Computed values

With harmonic transition-state theory on RPBE//rev-vdW-DF2, we obtain for CH3NH2_ads → CH2NH2_ads + H_ads on silicon-terminated NiSi2(111) a log10(k_f/s⁻¹) at 200 °C of -6.7, a log10(k_f/s⁻¹) at 300 °C of -3.2, a log10(k_f/s⁻¹) at 400 °C of -0.7, a common logarithm of the rate constant of the back reaction in s⁻¹ per site, at 300 °C and unit coverages of -1.8 and a reactive sticking coefficient at 300 °C (log10) of -16.1.
Calculations on the reaction Me-amd* + HCOOH* → HMe-amd* + HCOO* on Ir(111) (HMe-amd: N,N'-dimethylacetamidine, Me-amd: N,N'-dimethylacetamidinate) with harmonic transition-state theory on RPBE//rev-vdW-DF2 yield a log₁₀(k_1/s⁻¹), forward step, per site with θ = 1 for each adsorbed reactant, T = 200 °C of 6.2, a log₁₀(k_1/s⁻¹), forward step, per site with θ = 1 for each adsorbed reactant, T = 300 °C of 7.2, a log₁₀(k_1/s⁻¹), forward step, per site with θ = 1 for each adsorbed reactant, T = 400 °C of 8.0 and a common logarithm of the rate constant of the back reaction in s⁻¹ per site, at 300 °C and unit coverages of 10.1.
Calculations on SiBrCl2_ads → SiCl2_ads + Br_ads on silicon-terminated TaSi2(10-12) with harmonic transition-state theory on optB88-vdW//rev-vdW-DF2 (remark: the same calculation in rev-vdW-DF2 missed its lab check on barriers) yield a log10(k_f/s⁻¹) at 200 °C of 10.9, a log10(k_f/s⁻¹) at 300 °C of 11.2, a log10(k_f/s⁻¹) at 400 °C of 11.5 and a common logarithm of the rate constant of the back reaction in s⁻¹ per site, at 300 °C and unit coverages of 8.7.
Calculations on the dissociation of adsorbed SiCl2CH3 into adsorbed SiClCH3 and Cl on Cu(111) with harmonic transition-state theory on r2SCAN+rVV10//rev-vdW-DF2 (remark: the same calculation in rev-vdW-DF2 missed its lab check on barriers) yield a log10(k_f/s⁻¹) at 200 °C of 10.6, a log10(k_f/s⁻¹) at 300 °C of 11.0, a log10(k_f/s⁻¹) at 400 °C of 11.3 and a common logarithm of the rate constant of the back reaction in s⁻¹ per site, at 300 °C and unit coverages of 9.7.
Calculations on the dissociation of adsorbed CH2OH into adsorbed CHOH and H on Ni(111) with harmonic transition-state theory on optB88-vdW//rev-vdW-DF2 (remark: the same calculation in rev-vdW-DF2 missed its lab check on barriers) yield a log10(k_f/s⁻¹) at 200 °C of 9.5, a log10(k_f/s⁻¹) at 300 °C of 10.2, a log10(k_f/s⁻¹) at 400 °C of 10.7 and a common logarithm of the rate constant of the back reaction in s⁻¹ per site, at 300 °C and unit coverages of 7.0.
With harmonic transition-state theory on r2SCAN+rVV10//rev-vdW-DF2, we obtain for C2* decomposition to 2 C* over platinum (111) (remark: the same calculation in rev-vdW-DF2 missed its lab check on barriers; no saddle, as the path falls straight to the products) a log10(k_f/s⁻¹) at 200 °C of 12.4, a log10(k_f/s⁻¹) at 300 °C of 12.4, a log10(k_f/s⁻¹) at 400 °C of 12.4 and a common logarithm of the rate constant of the back reaction in s⁻¹ per site, at 300 °C and unit coverages of 0.3.
With harmonic transition-state theory on RPBE//rev-vdW-DF2, we obtain for the reaction MoOI* → MoO* + I* on Si-terminated hexagonal MoSi2(10-11) a log10(k_f/s⁻¹) at 200 °C of 3.9, a log10(k_f/s⁻¹) at 300 °C of 5.4 and a log10(k_f/s⁻¹) at 400 °C of 6.4.
Calculations on the dissociation of adsorbed CH2CH2OH into adsorbed CHCH2OH and H on Ru(0001) with harmonic transition-state theory on r2SCAN+rVV10//rev-vdW-DF2 (remark: the same calculation in rev-vdW-DF2 missed its lab check on barriers) yield a log10(k_f/s⁻¹) at 200 °C of 10.3, a log10(k_f/s⁻¹) at 300 °C of 10.8, a log10(k_f/s⁻¹) at 400 °C of 11.2 and a common logarithm of the rate constant of the back reaction in s⁻¹ per site, at 300 °C and unit coverages of 6.8.
Calculations on Al(CH3)2I* → Al(CH3)I* + CH3* on Mo(321) with harmonic transition-state theory on optB88-vdW//rev-vdW-DF2 (remark: the same calculation in rev-vdW-DF2 missed its lab check on barriers; the saddle is mainly another motion than the bond's breaking; a reactant or product has no intact minimum; further bonds break past the saddle) yield a log10(k_f/s⁻¹) at 200 °C of 12.7, a log10(k_f/s⁻¹) at 300 °C of 12.7, a log10(k_f/s⁻¹) at 400 °C of 12.8 and a reactive sticking coefficient at 300 °C (log10) of 0.0.
With harmonic transition-state theory on RPBE//rev-vdW-DF2, we obtain for scission of CH3C(CH2)NH2* into CH2C(CH2)NH2* and H* on the (100) face of the δ phase of Ni2Si terminated by Ni (axes b < a < c) a log10(k_f/s⁻¹) at 200 °C of 5.0, a log10(k_f/s⁻¹) at 300 °C of 6.5, a log10(k_f/s⁻¹) at 400 °C of 7.5, a common logarithm of the rate constant of the back reaction in s⁻¹ per site, at 300 °C and unit coverages of 8.2 and a reactive sticking coefficient at 300 °C (log10) of -5.2.
Calculations on the reaction CH3CH* → CH2CH* + H* on W(110) with harmonic transition-state theory on RPBE//rev-vdW-DF2 yield a log10(k_f/s⁻¹) at 200 °C of 11.7, a log10(k_f/s⁻¹) at 300 °C of 11.9, a log10(k_f/s⁻¹) at 400 °C of 12.1 and a common logarithm of the rate constant of the back reaction in s⁻¹ per site, at 300 °C and unit coverages of 4.7.
Calculations on the reaction of adsorbed Cp with adsorbed atomic O to form adsorbed cyclo[CCHCHCHCH] and adsorbed OH on Rh(211) with harmonic transition-state theory on r2SCAN+rVV10//rev-vdW-DF2 (remark: the same calculation in rev-vdW-DF2 missed its lab check on barriers; the slab's lower magnetic state isn't used) yield a log₁₀(k_1/s⁻¹), forward step, per site with θ = 1 for each adsorbed reactant, T = 200 °C of 1.5, a log₁₀(k_1/s⁻¹), forward step, per site with θ = 1 for each adsorbed reactant, T = 300 °C of 3.5, a log₁₀(k_1/s⁻¹), forward step, per site with θ = 1 for each adsorbed reactant, T = 400 °C of 4.9 and a common logarithm of the rate constant of the back reaction in s⁻¹ per site, at 300 °C and unit coverages of 1.0.
Calculations on the reaction CH3OH* → CH3O* + H* on Si-terminated CoSi2(111) with harmonic transition-state theory on rev-vdW-DF2 (remark: this method missed its lab check on barriers) yield a log10(k_f/s⁻¹) at 200 °C of 10.9, a log10(k_f/s⁻¹) at 300 °C of 11.2, a log10(k_f/s⁻¹) at 400 °C of 11.4, a common logarithm of the rate constant of the back reaction in s⁻¹ per site, at 300 °C and unit coverages of 4.4 and a reactive sticking coefficient at 300 °C (log10) of -0.6.
Calculations on the reaction SiCl3OCH3* → SiCl2OCH3* + Cl* on Si-terminated NbSi2(10-12) with harmonic transition-state theory on RPBE//rev-vdW-DF2 (remark: DFT didn't follow the whole path; the reactant is unbound in this method, so this means little) yield a log10(k_f/s⁻¹) at 200 °C of 1.8, a log10(k_f/s⁻¹) at 300 °C of 3.4 and a log10(k_f/s⁻¹) at 400 °C of 4.6.
Calculations on dissociation of adsorbed HCN into adsorbed CN and an adsorbed H atom on Si-terminated PtSi(011) (axes b < a < c) with harmonic transition-state theory on r2SCAN+rVV10//rev-vdW-DF2 (remark: the same calculation in rev-vdW-DF2 missed its lab check on barriers; the saddle is mainly another motion than the bond's breaking) yield a log10(k_f/s⁻¹) at 200 °C of 4.9, a log10(k_f/s⁻¹) at 300 °C of 6.6, a log10(k_f/s⁻¹) at 400 °C of 7.7, a common logarithm of the rate constant of the back reaction in s⁻¹ per site, at 300 °C and unit coverages of 0.1 and a reactive sticking coefficient at 300 °C (log10) of 0.0.
Calculations on CH2CH* dissociation to CH2* + CH* on Al3Ta(110)-Al with harmonic transition-state theory on r2SCAN+rVV10//rev-vdW-DF2 (remark: the same calculation in rev-vdW-DF2 missed its lab check on barriers) yield a log10(k_f/s⁻¹) at 200 °C of 0.6, a log10(k_f/s⁻¹) at 300 °C of 2.7, a log10(k_f/s⁻¹) at 400 °C of 4.2 and a common logarithm of the rate constant of the back reaction in s⁻¹ per site, at 300 °C and unit coverages of 3.6.
With harmonic transition-state theory on rev-vdW-DF2, we obtain for the CHNCH2CH2N* fragmentation step giving NCH2CH2N* + CH* on a NiAl(110) slab with an Al/Ni mixed termination (remark: this method missed its lab check on barriers) a log10(k_f/s⁻¹) at 200 °C of 2.9, a log10(k_f/s⁻¹) at 300 °C of 4.8, a log10(k_f/s⁻¹) at 400 °C of 6.1 and a common logarithm of the rate constant of the back reaction in s⁻¹ per site, at 300 °C and unit coverages of 2.6.
Calculations on surface decomposition of SiICH3* to SiCH3* + I* on the Si termination of TiSi2(111) in the C54 phase with harmonic transition-state theory on r2SCAN+rVV10//rev-vdW-DF2 (remark: the same calculation in rev-vdW-DF2 missed its lab check on barriers) yield a log10(k_f/s⁻¹) at 200 °C of 8.8, a log10(k_f/s⁻¹) at 300 °C of 9.5, a log10(k_f/s⁻¹) at 400 °C of 10.0 and a common logarithm of the rate constant of the back reaction in s⁻¹ per site, at 300 °C and unit coverages of 8.4.
Calculations on the BN(a) → B(a) + N(a) dissociation step on the Al/Rh-terminated RhAl(110) facet with harmonic transition-state theory on rev-vdW-DF2 (remark: this method missed its lab check on barriers) yield a log10(k_f/s⁻¹) at 200 °C of -5.6, a log10(k_f/s⁻¹) at 300 °C of -2.3, a log10(k_f/s⁻¹) at 400 °C of 0.0 and a common logarithm of the rate constant of the back reaction in s⁻¹ per site, at 300 °C and unit coverages of 5.5.
Calculations on the reaction C2H5* → CH3* + CH2* on Ru/Si-terminated CsCl-type RuSi(110) with harmonic transition-state theory on rev-vdW-DF2 (remark: this method missed its lab check on barriers) yield a log10(k_f/s⁻¹) at 200 °C of -4.7, a log10(k_f/s⁻¹) at 300 °C of -1.7, a log10(k_f/s⁻¹) at 400 °C of 0.4 and a common logarithm of the rate constant of the back reaction in s⁻¹ per site, at 300 °C and unit coverages of 2.8.
With harmonic transition-state theory on r2SCAN+rVV10//rev-vdW-DF2, we obtain for the elementary step MoO2Cl2* + SiCl3* → MoO2Cl* + SiCl4* on Si-terminated Mo3Si(110) (remark: the same calculation in rev-vdW-DF2 missed its lab check on barriers) a log₁₀(k_1/s⁻¹), forward step, per site with θ = 1 for each adsorbed reactant, T = 200 °C of -3.7, a log₁₀(k_1/s⁻¹), forward step, per site with θ = 1 for each adsorbed reactant, T = 300 °C of -0.8, a log₁₀(k_1/s⁻¹), forward step, per site with θ = 1 for each adsorbed reactant, T = 400 °C of 1.3 and a common logarithm of the rate constant of the back reaction in s⁻¹ per site, at 300 °C and unit coverages of 6.1.
With harmonic transition-state theory on RPBE//rev-vdW-DF2, we obtain for splitting of chemisorbed SiI3CH3 into adsorbed SiI2CH3 and an iodine adatom on Si-terminated WSi2(112) with the tetragonal structure (remark: the reactant is unbound in this method, so this means little) a log10(k_f/s⁻¹) at 200 °C of 10.1, a log10(k_f/s⁻¹) at 300 °C of 10.6 and a log10(k_f/s⁻¹) at 400 °C of 11.0.
Calculations on RuO(OH)* dissociation to RuO* + OH* on RuAl(100)-Al with harmonic transition-state theory on r2SCAN+rVV10//rev-vdW-DF2 (remark: the same calculation in rev-vdW-DF2 missed its lab check on barriers) yield a log10(k_f/s⁻¹) at 200 °C of 3.7, a log10(k_f/s⁻¹) at 300 °C of 5.2, a log10(k_f/s⁻¹) at 400 °C of 6.3 and a common logarithm of the rate constant of the back reaction in s⁻¹ per site, at 300 °C and unit coverages of 8.4.
Calculations on the reaction N2H4* + CH3O* → CH3OH* + NH2NH* on N-terminated ε-TaN(10-11) with harmonic transition-state theory on RPBE//rev-vdW-DF2 yield a log₁₀(k_1/s⁻¹), forward step, per site with θ = 1 for each adsorbed reactant, T = 200 °C of 3.5, a log₁₀(k_1/s⁻¹), forward step, per site with θ = 1 for each adsorbed reactant, T = 300 °C of 5.1, a log₁₀(k_1/s⁻¹), forward step, per site with θ = 1 for each adsorbed reactant, T = 400 °C of 6.3 and a common logarithm of the rate constant of the back reaction in s⁻¹ per site, at 300 °C and unit coverages of 6.5.
Calculations on the reaction HCO* → CO* + H* on N/Ti-terminated TiN(100) with harmonic transition-state theory on rev-vdW-DF2 (remark: this method missed its lab check on barriers) yield a log10(k_f/s⁻¹) at 200 °C of 9.1, a log10(k_f/s⁻¹) at 300 °C of 10.0, a log10(k_f/s⁻¹) at 400 °C of 10.7 and a common logarithm of the rate constant of the back reaction in s⁻¹ per site, at 300 °C and unit coverages of 10.4.
Calculations on the reaction NH3* + F* → NH2* + HF* on Al/Co-terminated CoAl(110) with harmonic transition-state theory on r2SCAN+rVV10//rev-vdW-DF2 (remark: the same calculation in rev-vdW-DF2 missed its lab check on barriers; a lower minimum lies just before the saddle; the slab's lower magnetic state isn't used) yield a log₁₀(k_1/s⁻¹), forward step, per site with θ = 1 for each adsorbed reactant, T = 200 °C of -0.9, a log₁₀(k_1/s⁻¹), forward step, per site with θ = 1 for each adsorbed reactant, T = 300 °C of 1.4 and a log₁₀(k_1/s⁻¹), forward step, per site with θ = 1 for each adsorbed reactant, T = 400 °C of 2.9.
With harmonic transition-state theory on RPBE//rev-vdW-DF2, we obtain for ScBr2* dissociation to ScBr* + Br* on the Al3Sc(111) surface exposing both Al and Sc a log10(k_f/s⁻¹) at 200 °C of 2.5, a log10(k_f/s⁻¹) at 300 °C of 4.3, a log10(k_f/s⁻¹) at 400 °C of 5.5 and a common logarithm of the rate constant of the back reaction in s⁻¹ per site, at 300 °C and unit coverages of 11.8.
With harmonic transition-state theory on optB88-vdW//rev-vdW-DF2, we obtain for NO* → N* + O* on Al-terminated Al3Ti(110) (remark: the same calculation in rev-vdW-DF2 missed its lab check on barriers) a log10(k_f/s⁻¹) at 200 °C of 12.8, a log10(k_f/s⁻¹) at 300 °C of 12.9, a log10(k_f/s⁻¹) at 400 °C of 12.9 and a common logarithm of the rate constant of the back reaction in s⁻¹ per site, at 300 °C and unit coverages of -18.8.